Simulation summary

hybrid DFT (HSE06) run on Mg2Si (space group Pnma), (010) surface, 8.3 Å film finished: ionization potential = 3.92 eV
HSEsol run on MgZn3SSe3 (space group P3m1), (11-20) surface, 4.0 Å film finished: ionization potential = 6.92 eV
DFT (r2SCAN) run on GeO2 (space group Pna21), (010) surface, 10.8 Å film finished: ionization potential = 8.18 eV
hybrid DFT (HSE06) run on Ca2MoO5 (space group C2), (100)-oriented surface, 8.6 Å slab finished: ionization potential = 6.18 eV
hybrid DFT (HSE06) run on CaAg2SiSe4 (space group I222), (100) surface, 7.0 Å film finished: ionization potential = 6.16 eV
HISS run on ordered Sn0.4Ge0.6Te (space group Cm), (010)-oriented surface, 8.5 Å slab finished: ionization potential = 4.87 eV
BLYP run on KNaMoO2F4 (space group P4/nmm), (100)-oriented surface, 6.0 Å slab finished: ionization potential = 6.76 eV
DFT (r2SCAN) run on Ba3Lu2O6 (space group I4/mmm), (101)-oriented surface, 12.6 Å slab finished: ionization potential = 4.15 eV
DFT-LDA run on Hf2Pt2S3Se5 (space group Cm), nanosheet, number of layers: 1 (remark: doubtful) finished: ionization potential = 5.63 eV
hybrid DFT (HSE06) run on paramontroseite VO2 (space group Pnma), (100) surface, 9.3 Å film finished: ionization potential = 6.97 eV
optB86b-vdW run on indium monotelluride (InTe) (space group R-3m), nanosheet, 2L finished: ionization potential = 5.21 eV
DFT-LDA run on LaYBi2 (space group R-3m), (11-20)-oriented surface, 4.5 Å slab finished: ionization potential = 4.30 eV
hybrid DFT (HSE06) run on KTlO (space group C2/m), (010) surface, 5.4 Å film finished: ionization potential = 3.58 eV
DFT (r2SCAN) run on Na3H2I, thin (100)-oriented layer, thickness: approx. 9 Å, indexing: ordered cell, substitution: K for outermost Na finished: ionization potential = 4.20 eV
PBEsol+D3(BJ) run on MgSn2O3 (space group Pmmn), nanosheet, number of layers: 1 finished: ionization potential = 5.13 eV
HSE12s run on TiSnS3Se, neutral selenium vacancy (VSe) (next to 2 Sn and 1 Ti) in a sheet, 36-atom supercell (remark: doubtful) finished: ionization potential = 6.51 eV
hybrid DFT (HSE06) run on Tl5BiSe4 (space group C2/m), (100)-oriented surface, 8.4 Å slab finished: ionization potential = 4.51 eV
hybrid DFT (HSE06) run on GaAlBAs3 (space group Cm), (010)-oriented surface, 7.5 Å slab finished: ionization potential = 5.50 eV
SOGGA run on TiRuO3 (space group P2_1/m), (110)-oriented surface, 10.8 Å slab finished: ionization potential = 4.77 eV
DFT (PBEsol) run on MgBeSe2 (space group Cm), (010) surface, 3.8 Å film finished: ionization potential = 6.23 eV
optB86b-vdW run on indium niobate (InNbO4) (space group P2/c), (001)-oriented surface, 10.3 Å slab finished: ionization potential = 6.92 eV
HSEsol run on MgZn2N2 (space group P-3m1), (10-11)-oriented surface, 12.8 Å slab finished: ionization potential = 4.33 eV
sX-LDA run on half-Heusler lithium magnesium nitride, (110)-oriented surface, 7.0 Å slab finished: ionization potential = 4.69 eV
HLE16 run on In3AlN3P (space group Cm), (010) surface, 10.7 Å film finished: ionization potential = 5.46 eV
r²SCAN+rVV10 run on GeSi5 (space group P2_1/m), (010)-oriented surface, 7.7 Å slab, dangling bonds saturated with H finished: ionization potential = 4.82 eV
DFT-LDA run on Ba2AuP (space group Fm-3m), (110)-oriented surface, 13.8 Å slab finished: ionization potential = 3.27 eV
TASK run on Nb4SnSe8 (space group F-43m), (001)-oriented surface, 10.5 Å slab finished: ionization potential = 4.68 eV
r²SCAN+D3(BJ) run on HfSeTe (space group Pm), nanosheet, number of layers: 1 finished: ionization potential = 4.94 eV
r²SCAN+D4 run on CdHg2Zn2Se5 (space group I-4m2), (100)-oriented surface, 8.3 Å slab finished: ionization potential = 5.62 eV
DFT (PBEsol) run on Rh2O3(II)-type gallium oxide, (100)-oriented surface, 7.4 Å slab finished: ionization potential = 6.61 eV
DFT (r2SCAN) run on NaGaO2 (space group Pna21), (010) surface, 3.6 Å film finished: ionization potential = 5.59 eV
DFT (PBEsol) run on lithium hexafluorostannate (Li2SnF6) (space group P4_2/mnm), (001)-oriented surface, 13.8 Å slab finished: ionization potential = 8.66 eV